ZrNiCuIn [#216]
functional: PET-OMat-S (machine-learned potential)
remark: without LO-TO splitting
highest Γ-point phonon frequency: 192 cm^-1